Calculated properties

gaseous Zn(NHtBu), name: (tert-butylamido)zinc by G0W0@ωB97X-D3(BJ)//ωB97X-D3(BJ) (remark: not checked against measurements) -> ionization energy of occupied level 1, counted from the highest, degenerate levels grouped 7.6 eV, ionization energy of occupied level 2, counted from the highest, degenerate levels grouped 8.1 eV, ionization energy of occupied level 3, counted from the highest, degenerate levels grouped 8.5 eV, ionization energy of occupied level 4, counted from the highest, degenerate levels grouped 11.0 eV, ionization energy of occupied level 5, counted from the highest, degenerate levels grouped 11.3 eV, ionization energy of occupied level 6, counted from the highest, degenerate levels grouped 11.9 eV
gaseous GeMe3Br, name: bromotrimethylgermane by G0W0@ωB97X-D3(BJ)//ωB97X-D3(BJ) -> ionization energy of occupied level 1, counted from the highest, degenerate levels grouped 10.1 eV, ionization energy of occupied level 2, counted from the highest, degenerate levels grouped 11.3 eV, ionization energy of occupied level 3, counted from the highest, degenerate levels grouped 11.4 eV, ionization energy of occupied level 4, counted from the highest, degenerate levels grouped 14.3 eV, ionization energy of occupied level 5, counted from the highest, degenerate levels grouped 14.8 eV, ionization energy of occupied level 6, counted from the highest, degenerate levels grouped 16.5 eV
gaseous MoHF2, name: difluorohydridomolybdenum by G0W0@ωB97X-D3(BJ)//ωB97X-D3(BJ) (remark: not checked against measurements) -> ionization energy of occupied level 1, counted from the highest, degenerate levels grouped 9.4 eV, ionization energy of occupied level 2, counted from the highest, degenerate levels grouped 9.7 eV, ionization energy of occupied level 3, counted from the highest, degenerate levels grouped 10.2 eV, ionization energy of occupied level 4, counted from the highest, degenerate levels grouped 12.1 eV, ionization energy of occupied level 5, counted from the highest, degenerate levels grouped 12.5 eV, ionization energy of occupied level 6, counted from the highest, degenerate levels grouped 14.9 eV
gaseous SeH(NMe2), name: (dimethylamido)hydridoselenium by G0W0@ωB97X-D3(BJ)//ωB97X-D3(BJ) -> ionization energy of occupied level 1, counted from the highest, degenerate levels grouped 9.0 eV, ionization energy of occupied level 2, counted from the highest, degenerate levels grouped 9.3 eV, ionization energy of occupied level 3, counted from the highest, degenerate levels grouped 11.8 eV, ionization energy of occupied level 4, counted from the highest, degenerate levels grouped 13.4 eV, ionization energy of occupied level 5, counted from the highest, degenerate levels grouped 13.7 eV, ionization energy of occupied level 6, counted from the highest, degenerate levels grouped 14.2 eV
gaseous SiO(OH), name: hydroxooxosilicon by G0W0@ωB97X-D3(BJ)//ωB97X-D3(BJ) (remark: not checked against measurements) -> ionization energy of occupied level 1, counted from the highest, degenerate levels grouped 10.4 eV, ionization energy of occupied level 2, counted from the highest, degenerate levels grouped 11.6 eV, ionization energy of occupied level 3, counted from the highest, degenerate levels grouped 12.0 eV, ionization energy of occupied level 4, counted from the highest, degenerate levels grouped 13.1 eV, ionization energy of occupied level 5, counted from the highest, degenerate levels grouped 14.2 eV, ionization energy of occupied level 6, counted from the highest, degenerate levels grouped 14.4 eV
gaseous Nb(O)Et3, name: triethyloxoniobium by G0W0@ωB97X-D3(BJ)//ωB97X-D3(BJ) (remark: not checked against measurements) -> ionization energy of occupied level 1, counted from the highest, degenerate levels grouped 9.5 eV, ionization energy of occupied level 2, counted from the highest, degenerate levels grouped 11.7 eV, ionization energy of occupied level 3, counted from the highest, degenerate levels grouped 11.8 eV, ionization energy of occupied level 4, counted from the highest, degenerate levels grouped 12.5 eV, ionization energy of occupied level 5, counted from the highest, degenerate levels grouped 12.8 eV, ionization energy of occupied level 6, counted from the highest, degenerate levels grouped 12.9 eV
gaseous AlMe2(OAc), name: (acetato)dimethylaluminium by G0W0@ωB97X-D3(BJ)//ωB97X-D3(BJ) -> ionization energy of occupied level 1, counted from the highest, degenerate levels grouped 10.0 eV
gaseous PbH, name: lead monohydride by G0W0@ωB97X-D3(BJ)//ωB97X-D3(BJ) (remark: not checked against measurements) -> ionization energy of occupied level 1, counted from the highest, degenerate levels grouped 6.9 eV, ionization energy of occupied level 2, counted from the highest, degenerate levels grouped 9.4 eV, ionization energy of occupied level 3, counted from the highest, degenerate levels grouped 9.7 eV, ionization energy of occupied level 4, counted from the highest, degenerate levels grouped 15.5 eV, ionization energy of occupied level 5, counted from the highest, degenerate levels grouped 16.4 eV
gaseous GeCl2(NMe3), name: dichloro(trimethylamine)germanium by G0W0@ωB97X-D3(BJ)//ωB97X-D3(BJ) -> ionization energy of occupied level 1, counted from the highest, degenerate levels grouped 8.9 eV, ionization energy of occupied level 2, counted from the highest, degenerate levels grouped 10.5 eV, ionization energy of occupied level 3, counted from the highest, degenerate levels grouped 10.8 eV, ionization energy of occupied level 4, counted from the highest, degenerate levels grouped 10.9 eV, ionization energy of occupied level 5, counted from the highest, degenerate levels grouped 11.5 eV, ionization energy of occupied level 6, counted from the highest, degenerate levels grouped 11.9 eV
gaseous PhSH, name: benzenethiol by G0W0@ωB97X-D3(BJ)//ωB97X-D3(BJ) -> ionization energy of occupied level 1, counted from the highest, degenerate levels grouped 8.4 eV, ionization energy of occupied level 2, counted from the highest, degenerate levels grouped 9.4 eV, ionization energy of occupied level 3, counted from the highest, degenerate levels grouped 10.8 eV, ionization energy of occupied level 4, counted from the highest, degenerate levels grouped 12.0 eV, ionization energy of occupied level 5, counted from the highest, degenerate levels grouped 12.5 eV, ionization energy of occupied level 6, counted from the highest, degenerate levels grouped 13.0 eV
gaseous TiEtCl3, name: trichloro(ethyl)titanium by G0W0@ωB97X-D3(BJ)//ωB97X-D3(BJ) (remark: not checked against measurements) -> ionization energy of occupied level 1, counted from the highest, degenerate levels grouped 10.4 eV, ionization energy of occupied level 2, counted from the highest, degenerate levels grouped 11.6 eV, ionization energy of occupied level 3, counted from the highest, degenerate levels grouped 12.0 eV, ionization energy of occupied level 4, counted from the highest, degenerate levels grouped 12.5 eV, ionization energy of occupied level 5, counted from the highest, degenerate levels grouped 12.6 eV, ionization energy of occupied level 6, counted from the highest, degenerate levels grouped 13.2 eV
gaseous ReOCl2, name: dichlorooxorhenium by G0W0@ωB97X-D3(BJ)//ωB97X-D3(BJ) (remark: not checked against measurements) -> ionization energy of occupied level 1, counted from the highest, degenerate levels grouped 8.9 eV, ionization energy of occupied level 2, counted from the highest, degenerate levels grouped 9.2 eV, ionization energy of occupied level 3, counted from the highest, degenerate levels grouped 9.3 eV, ionization energy of occupied level 4, counted from the highest, degenerate levels grouped 12.5 eV, ionization energy of occupied level 5, counted from the highest, degenerate levels grouped 12.7 eV, ionization energy of occupied level 6, counted from the highest, degenerate levels grouped 12.9 eV
gaseous BF2Cl, name: chlorodifluoroborane by G0W0@ωB97X-D3(BJ)//ωB97X-D3(BJ) -> ionization energy of occupied level 1, counted from the highest, degenerate levels grouped 13.0 eV, ionization energy of occupied level 2, counted from the highest, degenerate levels grouped 13.3 eV, ionization energy of occupied level 3, counted from the highest, degenerate levels grouped 15.3 eV, ionization energy of occupied level 4, counted from the highest, degenerate levels grouped 16.5 eV, ionization energy of occupied level 5, counted from the highest, degenerate levels grouped 18.2 eV, ionization energy of occupied level 6, counted from the highest, degenerate levels grouped 18.4 eV
gaseous PhNO2, name: nitrobenzene by G0W0@ωB97X-D3(BJ)//ωB97X-D3(BJ) -> ionization energy of occupied level 1, counted from the highest, degenerate levels grouped 10.1 eV, ionization energy of occupied level 2, counted from the highest, degenerate levels grouped 11.3 eV, ionization energy of occupied level 3, counted from the highest, degenerate levels grouped 11.6 eV, ionization energy of occupied level 4, counted from the highest, degenerate levels grouped 13.2 eV, ionization energy of occupied level 5, counted from the highest, degenerate levels grouped 13.4 eV, ionization energy of occupied level 6, counted from the highest, degenerate levels grouped 13.7 eV
gaseous Nb(OEt), name: ethoxoniobium by G0W0@ωB97X-D3(BJ)//ωB97X-D3(BJ) (remark: not checked against measurements) -> ionization energy of occupied level 1, counted from the highest, degenerate levels grouped 6.7 eV, ionization energy of occupied level 2, counted from the highest, degenerate levels grouped 6.8 eV, ionization energy of occupied level 3, counted from the highest, degenerate levels grouped 7.1 eV, ionization energy of occupied level 4, counted from the highest, degenerate levels grouped 10.6 eV, ionization energy of occupied level 5, counted from the highest, degenerate levels grouped 10.8 eV, ionization energy of occupied level 6, counted from the highest, degenerate levels grouped 13.4 eV
gaseous La(vinyl)Cl2, name: dichloro(vinyl)lanthanum by G0W0@ωB97X-D3(BJ)//ωB97X-D3(BJ) (remark: not checked against measurements) -> ionization energy of occupied level 1, counted from the highest, degenerate levels grouped 9.7 eV, ionization energy of occupied level 2, counted from the highest, degenerate levels grouped 10.9 eV, ionization energy of occupied level 3, counted from the highest, degenerate levels grouped 11.2 eV, ionization energy of occupied level 4, counted from the highest, degenerate levels grouped 11.7 eV, ionization energy of occupied level 5, counted from the highest, degenerate levels grouped 14.4 eV, ionization energy of occupied level 6, counted from the highest, degenerate levels grouped 16.1 eV
gaseous B(NHMe)3, name: tris(methylamino)borane by G0W0@ωB97X-D3(BJ)//ωB97X-D3(BJ) -> ionization energy of occupied level 1, counted from the highest, degenerate levels grouped 8.5 eV, ionization energy of occupied level 2, counted from the highest, degenerate levels grouped 10.7 eV, ionization energy of occupied level 3, counted from the highest, degenerate levels grouped 12.7 eV, ionization energy of occupied level 4, counted from the highest, degenerate levels grouped 13.8 eV, ionization energy of occupied level 5, counted from the highest, degenerate levels grouped 14.2 eV, ionization energy of occupied level 6, counted from the highest, degenerate levels grouped 14.7 eV
gaseous ZrI, name: zirconium monoiodide by G0W0@ωB97X-D3(BJ)//ωB97X-D3(BJ) (remark: not checked against measurements; a ground state's spin is unsure) -> ionization energy of occupied level 1, counted from the highest, degenerate levels grouped 6.9 eV, ionization energy of occupied level 2, counted from the highest, degenerate levels grouped 6.9 eV, ionization energy of occupied level 3, counted from the highest, degenerate levels grouped 9.4 eV, ionization energy of occupied level 4, counted from the highest, degenerate levels grouped 9.6 eV, ionization energy of occupied level 5, counted from the highest, degenerate levels grouped 10.3 eV, ionization energy of occupied level 6, counted from the highest, degenerate levels grouped 20.0 eV
gaseous MoCl4(PMe3)2, name: tetrachlorobis(trimethylphosphine)molybdenum by G0W0@ωB97X-D3(BJ)//ωB97X-D3(BJ) (remark: not checked against measurements) -> ionization energy of occupied level 1, counted from the highest, degenerate levels grouped 8.1 eV, ionization energy of occupied level 2, counted from the highest, degenerate levels grouped 8.8 eV, ionization energy of occupied level 3, counted from the highest, degenerate levels grouped 9.6 eV, ionization energy of occupied level 4, counted from the highest, degenerate levels grouped 10.2 eV, ionization energy of occupied level 5, counted from the highest, degenerate levels grouped 10.6 eV, ionization energy of occupied level 6, counted from the highest, degenerate levels grouped 10.9 eV
gaseous Mo(iPrCp), name: (isopropylcyclopentadienyl)molybdenum by G0W0@ωB97X-D3(BJ)//ωB97X-D3(BJ) (remark: not checked against measurements) -> ionization energy of occupied level 1, counted from the highest, degenerate levels grouped 6.0 eV, ionization energy of occupied level 2, counted from the highest, degenerate levels grouped 6.1 eV, ionization energy of occupied level 3, counted from the highest, degenerate levels grouped 7.7 eV, ionization energy of occupied level 4, counted from the highest, degenerate levels grouped 7.9 eV, ionization energy of occupied level 5, counted from the highest, degenerate levels grouped 8.3 eV, ionization energy of occupied level 6, counted from the highest, degenerate levels grouped 8.6 eV
gaseous RhCp(C2H4), name: (cyclopentadienyl)(ethylene)rhodium by G0W0@ωB97X-D3(BJ)//ωB97X-D3(BJ) (remark: not checked against measurements) -> ionization energy of occupied level 1, counted from the highest, degenerate levels grouped 6.9 eV, ionization energy of occupied level 2, counted from the highest, degenerate levels grouped 7.8 eV, ionization energy of occupied level 3, counted from the highest, degenerate levels grouped 8.4 eV, ionization energy of occupied level 4, counted from the highest, degenerate levels grouped 8.6 eV, ionization energy of occupied level 5, counted from the highest, degenerate levels grouped 9.4 eV, ionization energy of occupied level 6, counted from the highest, degenerate levels grouped 10.2 eV
gaseous BCl(NH2), name: amidochloroboron by G0W0@ωB97X-D3(BJ)//ωB97X-D3(BJ) (remark: not checked against measurements) -> ionization energy of occupied level 1, counted from the highest, degenerate levels grouped 8.5 eV, ionization energy of occupied level 2, counted from the highest, degenerate levels grouped 11.3 eV, ionization energy of occupied level 3, counted from the highest, degenerate levels grouped 12.1 eV, ionization energy of occupied level 4, counted from the highest, degenerate levels grouped 12.5 eV, ionization energy of occupied level 5, counted from the highest, degenerate levels grouped 13.0 eV, ionization energy of occupied level 6, counted from the highest, degenerate levels grouped 14.7 eV
gaseous SnFI, name: fluoroiodotin by G0W0@ωB97X-D3(BJ)//ωB97X-D3(BJ) -> ionization energy of occupied level 1, counted from the highest, degenerate levels grouped 9.7 eV
gaseous Os(OH), name: hydroxoosmium by G0W0@ωB97X-D3(BJ)//ωB97X-D3(BJ) (remark: not checked against measurements) -> ionization energy of occupied level 1, counted from the highest, degenerate levels grouped 7.6 eV, ionization energy of occupied level 2, counted from the highest, degenerate levels grouped 7.8 eV, ionization energy of occupied level 3, counted from the highest, degenerate levels grouped 9.0 eV, ionization energy of occupied level 4, counted from the highest, degenerate levels grouped 9.3 eV, ionization energy of occupied level 5, counted from the highest, degenerate levels grouped 10.0 eV, ionization energy of occupied level 6, counted from the highest, degenerate levels grouped 12.4 eV
gaseous Ti(NHMe)(OMe)3, name: trimethoxo(methylamido)titanium by G0W0@ωB97X-D3(BJ)//ωB97X-D3(BJ) (remark: not checked against measurements) -> ionization energy of occupied level 1, counted from the highest, degenerate levels grouped 8.8 eV, ionization energy of occupied level 2, counted from the highest, degenerate levels grouped 9.9 eV, ionization energy of occupied level 3, counted from the highest, degenerate levels grouped 10.4 eV, ionization energy of occupied level 4, counted from the highest, degenerate levels grouped 10.6 eV, ionization energy of occupied level 5, counted from the highest, degenerate levels grouped 10.9 eV, ionization energy of occupied level 6, counted from the highest, degenerate levels grouped 11.1 eV
gaseous SnMe2(SiH3), name: dimethyl(silyl)tin by G0W0@ωB97X-D3(BJ)//ωB97X-D3(BJ) (remark: not checked against measurements) -> ionization energy of occupied level 1, counted from the highest, degenerate levels grouped 7.5 eV, ionization energy of occupied level 2, counted from the highest, degenerate levels grouped 9.6 eV, ionization energy of occupied level 3, counted from the highest, degenerate levels grouped 9.9 eV, ionization energy of occupied level 4, counted from the highest, degenerate levels grouped 10.1 eV, ionization energy of occupied level 5, counted from the highest, degenerate levels grouped 10.3 eV, ionization energy of occupied level 6, counted from the highest, degenerate levels grouped 12.5 eV
gaseous MoCl2Br2, name: dibromodichloromolybdenum by G0W0@ωB97X-D3(BJ)//ωB97X-D3(BJ) (remark: not checked against measurements) -> ionization energy of occupied level 1, counted from the highest, degenerate levels grouped 9.0 eV, ionization energy of occupied level 2, counted from the highest, degenerate levels grouped 10.9 eV, ionization energy of occupied level 3, counted from the highest, degenerate levels grouped 11.2 eV, ionization energy of occupied level 4, counted from the highest, degenerate levels grouped 11.5 eV, ionization energy of occupied level 5, counted from the highest, degenerate levels grouped 12.0 eV, ionization energy of occupied level 6, counted from the highest, degenerate levels grouped 12.3 eV
gaseous Ga(CH2Ph)Cl2, name: (benzyl)dichlorogallium by G0W0@ωB97X-D3(BJ)//ωB97X-D3(BJ) -> ionization energy of occupied level 1, counted from the highest, degenerate levels grouped 8.9 eV
gaseous RhCp(CNMe), name: (cyclopentadienyl)(methyl isocyanide)rhodium by G0W0@ωB97X-D3(BJ)//ωB97X-D3(BJ) (remark: not checked against measurements; a ground state's spin is unsure) -> ionization energy of occupied level 1, counted from the highest, degenerate levels grouped 6.2 eV, ionization energy of occupied level 2, counted from the highest, degenerate levels grouped 6.6 eV, ionization energy of occupied level 3, counted from the highest, degenerate levels grouped 7.2 eV, ionization energy of occupied level 4, counted from the highest, degenerate levels grouped 7.7 eV, ionization energy of occupied level 5, counted from the highest, degenerate levels grouped 7.9 eV, ionization energy of occupied level 6, counted from the highest, degenerate levels grouped 8.1 eV
gaseous GaH3(OH2), name: aquatrihydridogallium by G0W0@ωB97X-D3(BJ)//ωB97X-D3(BJ) -> ionization energy of occupied level 1, counted from the highest, degenerate levels grouped 10.5 eV
gaseous TMCTS, name: 2,4,6,8-tetramethylcyclotetrasiloxane by G0W0@ωB97X-D3(BJ)//ωB97X-D3(BJ) -> ionization energy of occupied level 1, counted from the highest, degenerate levels grouped 10.7 eV, ionization energy of occupied level 2, counted from the highest, degenerate levels grouped 11.0 eV, ionization energy of occupied level 3, counted from the highest, degenerate levels grouped 11.5 eV, ionization energy of occupied level 4, counted from the highest, degenerate levels grouped 11.8 eV, ionization energy of occupied level 5, counted from the highest, degenerate levels grouped 12.2 eV, ionization energy of occupied level 6, counted from the highest, degenerate levels grouped 12.6 eV
gaseous BF3(thf), name: trifluoro(tetrahydrofuran)boron by G0W0@ωB97X-D3(BJ)//ωB97X-D3(BJ) -> ionization energy of occupied level 1, counted from the highest, degenerate levels grouped 12.1 eV, ionization energy of occupied level 2, counted from the highest, degenerate levels grouped 13.4 eV, ionization energy of occupied level 3, counted from the highest, degenerate levels grouped 13.7 eV, ionization energy of occupied level 4, counted from the highest, degenerate levels grouped 13.7 eV, ionization energy of occupied level 5, counted from the highest, degenerate levels grouped 14.3 eV, ionization energy of occupied level 6, counted from the highest, degenerate levels grouped 14.3 eV